DFT results

Hf5Al3N (10-10) [P63/mcm]/CoB (210) [Pnma] interface; r²SCAN+rVV10; work of separation: 3.87 J m⁻²; closest atomic contact across the interface: 2.15 Å; contact potential difference Φ(Hf5Al3N) − Φ(CoB): -0.665 eV
interface of YSc0.75Ga0.25O3 with LaY0.5Al0.5O3 grown on SrTiO3(001); a dielectric-dependent hybrid + spin-orbit coupling; valence band offset of YSc0.75Ga0.25O3 with respect to LaY0.5Al0.5O3: 0.0385 eV; calculated E_g(YSc0.75Ga0.25O3): 6.86 eV; calculated E_g(LaY0.5Al0.5O3): 6.82 eV
interface of Ga0.4375Al0.5625N with Al0.75In0.25N grown on GaN(0001); HSE06 + spin-orbit coupling (remark: this method failed a lab check: barrier for holes); valence band offset of Ga0.4375Al0.5625N with respect to Al0.75In0.25N: -0.0947 eV
CaAgAs (10-10) [P-62m]/BaSnO3 (100) [Pm-3m] interface; r²SCAN+rVV10; work of separation: 2.17 J m⁻²; closest atomic contact across the interface: 2.30 Å; interface dipole Δ: -1.13 eV